tetragonal FeCuZn [P4/nmm]
functional: r²SCAN
volume: 12 Å³/atom